| Crystal | Space group | measured | Functional | Result |
|---|---|---|---|---|
| CsTl2Sb2Cl9 | P-3m1 | - | r²SCAN+rVV10 shifted to the HSE06 gap | long-wavelength refractive index 2.13; ε_inf 4.54; n(589 nm) 2.28; birefringence Δn at long wavelengths 0.024; Δn(589 nm) 0.011; reciprocal dispersive power 7.8 |
| BaLaMgRuO6 | I-4 | - | r²SCAN shifted to the HSE06 gap | long-wavelength refractive index 2.30; ε_inf 5.27; n(589 nm) 2.44; birefringence Δn at long wavelengths 0.025; Δn(589 nm) 0.042; direct absorption edge (α = 1 μm⁻¹) 2.78 eV |
| CeTe4Br6 | C2/m | - | r²SCAN+rVV10 shifted to the HSE06 gap | long-wavelength refractive index 2.78; ε_inf 7.73; n(589 nm) 2.41; birefringence Δn at long wavelengths 0.954; Δn(589 nm) 0.423; direct absorption edge (α = 1 μm⁻¹) 1.27 eV |
| C10H14BrN3O2 | Cc | - | r²SCAN+rVV10 shifted to the HSE06 gap | long-wavelength refractive index 1.80; ε_inf 3.25; n(589 nm) 1.87; birefringence Δn at long wavelengths 0.458; Δn(589 nm) 0.556; reciprocal dispersive power 14 |
| CoCl2·2H2O | C2/m | refractive index 1.62 | r²SCAN+U+rVV10 shifted to the HSE06 gap | long-wavelength refractive index 1.69; ε_inf 2.86; n(589 nm) 1.71; birefringence Δn at long wavelengths 0.072; Δn(589 nm) 0.076; reciprocal dispersive power 47 |
| Cs2Mg3S4 | Ibam | - | r²SCAN+rVV10 shifted to the HSE06 gap | long-wavelength refractive index 1.93; ε_inf 3.72; n(589 nm) 1.98; birefringence Δn at long wavelengths 0.002; Δn(589 nm) 0.002; reciprocal dispersive power 26 |
| La3Cu3Sb4 | I-43d | - | r²SCAN shifted to the HSE06 gap | long-wavelength refractive index 4.53; ε_inf 20.5; n(589 nm) 4.61; direct absorption edge (α = 1 μm⁻¹) 0.71 eV; calculated absorption threshold measured from the band-gap energy 0.18 eV; direct absorption edge (α = 10 μm⁻¹) 1.32 eV |
| LiCSO3F3 | P2_1/c | - | r²SCAN+rVV10 shifted to the HSE06 gap | long-wavelength refractive index 1.47; ε_inf 2.16; n(589 nm) 1.48; birefringence Δn at long wavelengths 0.038; Δn(589 nm) 0.039; reciprocal dispersive power 86 |
| C14H10CuO4 | P2_1/c | - | r²SCAN+rVV10 shifted to the HSE06 gap | long-wavelength refractive index 1.93; ε_inf 3.71; n(589 nm) 2.03; birefringence Δn at long wavelengths 0.612; Δn(589 nm) 0.728; reciprocal dispersive power 11 |
| C6H6O4 | P2_1/m | - | r²SCAN+rVV10 shifted to the HSE06 gap | long-wavelength refractive index 1.64; ε_inf 2.70; n(589 nm) 1.66; birefringence Δn at long wavelengths 0.246; Δn(589 nm) 0.261; reciprocal dispersive power 54 |
| NaCdSb | Pnma | - | r²SCAN+rVV10 shifted to the HSE06 gap | long-wavelength refractive index 3.62; ε_inf 13.1; n(589 nm) 4.24; birefringence Δn at long wavelengths 0.339; Δn(589 nm) 0.570; direct absorption edge (α = 1 μm⁻¹) 0.90 eV |
| CuCo2Cl6 | C2/c | - | r²SCAN+U+rVV10 shifted to the HSE06 gap | long-wavelength refractive index 1.87; ε_inf 3.49; n(589 nm) 2.00; birefringence Δn at long wavelengths 0.135; Δn(589 nm) 0.268; direct absorption edge (α = 1 μm⁻¹) 2.41 eV |